Computed values

| compound | symmetry | system | functional | remark | result |
|---|---|---|---|---|---|
| Ba5Pb3 | I4/mcm | r2SCAN structure | LAK + Boltzmann transport with a constant relaxation time | the same calculation in r2SCAN missed its lab check on Hall coefficients for a constant mean free path; the structure isn't fully relaxed; so anisotropic that a polycrystal's value can lie far from the mean | ordinary weak-field Hall coefficient at 295 K (negative if electron-like) (field along a) -72.3 ×10⁻¹⁰ m³/C; ordinary weak-field Hall coefficient at 295 K (negative if electron-like) (field along c) 96.1 ×10⁻¹⁰ m³/C; ordinary weak-field Hall coefficient at 295 K (negative if electron-like) (averaged over directions) -16.2 ×10⁻¹⁰ m³/C |
| pristine surface of amorphous InGaZnO4 | - | O atom (bonded to C, and to Zn of the surface; accepting an H bond from O) of intact adsorbed hexafluoroacetylacetone (enol), adsorbate coverage of 0.86 per nm² | r2SCAN on r2SCAN+rVV10 geometries | one small patch, and a learned potential made the glass; at best metastable, as a reacted form is lower; a bond of the surface opens | Bader charge of O (ground state) -1.22 e; Bader charge of O (with the core hole, counting its charge) -0.72 e; adsorbate's gain of Bader electrons with the core hole (which overstates the charge transfer) 0.22 |
| a single Cu adatom on one layer of pseudomorphic Ir on Cu(111) | - | - | r2SCAN+rVV10 | probably depends on the cell's size; the added element's arrangement is assumed | distance to the nearest Ir atom (at its lowest site) 2.49 Å; height above the clean surface's outermost atom (at its lowest site) 1.96 Å; Bader charge (at its lowest site) 0.37 e; magnitude of its Hirshfeld spin moment (at its lowest site) 0.00 μB |
| C6H6* on Co(0001) | - | - | r2SCAN+rVV10//rev-vdW-DF2 | the same calculation in rev-vdW-DF2 missed its lab check | adsorption energy (negative if bound) -1.61 eV; formation energy (against CH4(g) and H2(g)) 5.66 eV |
| transfer of one fluorine atom from adsorbed MoF6 to the Mo/N-terminated β-Mo2N(001) surface to leave adsorbed MoF5 | - | - | harmonic transition-state theory on r2SCAN+rVV10//rev-vdW-DF2 | the same calculation in rev-vdW-DF2 missed its lab check on barriers; may include the slab's own magnetism; the barrier may be too low, as DFT didn't follow the whole path | log10 of the forward rate constant in s⁻¹ (200 °C) 8.5; log10 of the forward rate constant in s⁻¹ (300 °C) 9.1; log10 of the forward rate constant in s⁻¹ (400 °C) 9.6; log10 of the backward rate constant in s⁻¹ (300 °C, per site at unit coverages) -10.2; log10 of the reaction probability per collision from the gas (300 °C) 0.0 |
| pair of neutral Kr and Tl atoms in vacuum | - | lowest electronic state found, head-on collision, vs. center-of-mass energy | scalar-relativistic r2SCAN | not checked against measurements; lacks spin-orbit coupling, which matters here | distance of closest approach (at 1 eV) 2.531 Å; distance of closest approach (at 3 eV) 2.226 Å; distance of closest approach (at 10 eV) 1.872 Å; distance of closest approach (at 30 eV) 1.555 Å; distance of closest approach (at 100 eV) 1.231 Å |
| C* on Si-precovered, Co/Si-terminated CoSi(100) (12.8 Si*/nm²) | - | surface cell area 1.17 nm² | optB88-vdW//rev-vdW-DF2 | the same calculation in rev-vdW-DF2 missed its lab check on clean surfaces; the surface itself rearranges | formation energy (against CH4(g) and H2(g)) 2.24 eV; change in adsorption energy from the clean surface (positive if weaker) -0.28 eV |
| polar Pca2₁ ZrO2 containing Sr on 6.25% of cation sites together with compensating O-site vacancies on 3.12% of O sites | - | Zr30Sr2O62 SQS (one configuration), (001) film, in-plane strain -2% biaxial, single domain, long axis labelled 1, polarization axis labelled 3 with its sense taken from the fluorite parent | r2SCAN+rVV10 | not checked against measurements; functionals disagree widely | piezoelectric constant d33,f of a clamped film (along its normal) -3.18 pm/V |